First-principles data

1. CsCl-type NpAs in Pm-3m, (110) surface, 9.7 Å film: MS-PBEl WF 3.6 eV
2. CsLiI$_2$ in P4/nmm, no. 129, neutral iodine vacancy defect (6-fold site), simulation box of 64 atoms: DFT-r2SCAN average displacement of first-nearest-neighbor atoms away from the defect site -0.237 Å, maximum atomic displacement in the host lattice 0.237 Å